Calculated properties

r2SCAN run on SrPb4Se4S (Immm), -2% biaxial strain in the (100) plane finished: mean electron mass = 0.27 electron masses
PBEsol+D3(BJ) run on BTe3O3F15 (P63/m), +1.5% biaxial strain in the (0001) plane finished: mean electron mass = 1.83 electron masses
r2SCAN run on PbSi4O9 (C2) finished: elastic Debye temperature = 598.8 K
PBEsol run on Co2Se3 (P21/m), +1% uniaxial strain along [001] finished: volume = 16.3 Å³ per atom
r2SCAN run on Y6Ir4AgAu (I4/mmm) finished: lowest optical phonon at the zone centre (negative if imaginary) = 49.65 cm⁻¹
PBEsol run on WTiSn2Se8 (C2/m) finished: volume = 24.6 Å³ per atom
BEEF-vdW run on L12 MnPt3 (Pm-3m), spins parallel finished: largest spin moment on one atom = 3.887 μB [experimental value: MnPt3 (Pm-3m): ordered moment 3.6 μB (for Mn)]
HISS run on HfAuMn (I4mm), on the lattice of HfPdMn finished: calculated band gap = 0.00 eV
r2SCAN run on SrCaMgGa7 (P-4m2) (remark: doubtful) finished: density of states within about 0.4 eV of the Fermi level = 0.211 states/eV per atom
SevenNet-l3i5 (machine-learned potential) run on Ti3Ag3Pd2 (R-3m) (remark: without LO-TO splitting) finished: top optical phonon = 211 cm⁻¹
r²SCAN+rVV10 run on InGeTe3 (P-31m) finished: lattice constant a = 7.150 Å, lattice constant c = 7.224 Å, density = 5.921 g/cm³, mean distance to the nearest neighbour = 2.632 Å, shortest distance from Te to its first shell of neighbours = 2.578 Å, longest distance from Te to its first shell of neighbours = 2.578 Å
SevenNet-l3i5 (machine-learned potential) run on NaBe4Bi3 (R-3m) (remark: doubtful: it relaxed to a cell whose proportions differ from the given one's by over 8%) finished: elastic constant C44 = 8.48 GPa, Poisson's ratio (Hill average) = 0.380, longitudinal speed of sound in a polycrystal = 2.896 km/s, transverse speed of sound in a polycrystal = 1.276 km/s, elastic Debye temperature = 154.5 K
PBEsol run on La5Ga2Sn (I4/mcm) (remark: without LO-TO splitting) finished: top optical phonon = 149 cm⁻¹
PET-OMat-S (machine-learned potential) run on TaPt2Cu (P4/mmm) finished: volume = 15.2 Å³ per atom
r2SCAN run on CaCu3PdZn2 (Fmm2), -1.6% biaxial strain in the (001) plane finished: longest distance from Pd to its first shell of neighbours = 3.032 Å, strain normal to the (001) plane = 1.500 %
PBEsol run on K2PdZn2Cl8 (C2/m) finished: mean distance from the Zn site to its 2 nearest neighbours = 2.176 Å